Formula, Space group, Case, Theory, Result
Ti-Co-Rh compound TiCoRh2, P4/mmm, (111) slab, r2SCAN, γ_surf 2.31 J/m²
Bi1 O2 S1 Sb1, P-1, -, r2SCAN+D4, magnetization M 0.00 μB/atom
Heusler Co2NbAl, Fm-3m, pair: Al Nb, "PET-OMATPES scaled to r2SCAN, in a cluster expansion on structures that the potential relaxed and DFT didn't", degree of antisite disorder at T = 1000 K from an ML-potential cluster expansion rescaled to DFT 0.0 %; chemical ordering energy from a cluster expansion fitted to a machine-learning potential and rescaled to DFT 136 meV per atom
tantalum antimonide (Ta4Sb), P4/nmm, -, r2SCAN, bulk modulus B 74 GPa